{"compound": "In6AlAs5Sb2", "space_group": "Cm", "system": "+0.5% uniaxial strain along [010]", "method": "PET-OMat-S (machine-learned potential)", "mean atomic volume [Å³/atom]": 30.6}
{"compound": "As₂O₃", "system": "nanosheet", "method": "GGA-PBEsol", "unit-cell parameter a [Å]": 4.503, "lattice constant b [Å]": 6.771, "mean nearest-neighbour distance [Å]": 1.802, "vertical distance between the top and bottom atoms [Å]": 3.935}
{"compound": "Mo₂WS₆", "system": "nanosheet, under an in-plane biaxial strain of +3.6%", "method": "GGA-PBE", "electron affinity χ [eV]": 4.79}
{"compound": "trigonal SnCSi₂O₈", "space_group": "P3m1, #156", "method": "r2SCAN meta-GGA", "remark": "doubtful: it includes the strain energy of another functional's geometry", "ΔEf [eV atom⁻¹]": -1.97}
{"compound": "NiAs-type MoN", "method": "GGA-PBEsol", "unit-cell parameter a [Å]": 2.829, "unit-cell parameter c [Å]": 5.651, "density [g/cm^3]": 9.322, "mean nearest-neighbour distance [Å]": 2.160, "measured": "MoN (hexagonal): density = 9.18 g/cm³ (theoretical density)"}
{"compound": "tetragonal LiSbF₂Br₂", "space_group": "P4mm, #99", "method": "PBE+D3(BJ)", "CBM effective mass [m_0]": 0.29}
{"compound": "cubic FePd", "space_group": "Pm-3m, #221", "system": "in the CoFe lattice", "method": "GGA-PBE", "density of states within about 0.2 eV of the Fermi energy [states/eV per atom]": 1.274, "⟨vF⟩ [10⁵ m/s]": 3.159, "degree of spin polarisation around EF [%]": -82.44, "maximum site-projected spin moment [μB]": 2.807, "measured": "unstrained FePd (CuAuI type, P4/mmm): ordered moment = 2.85 μB (for Fe)"}
{"compound": "trigonal Ti₂HfO₆", "space_group": "P-3m1, #164", "method": "MACE-MPA-0 (machine-learned potential)", "mean atomic volume [Å³/atom]": 9.9}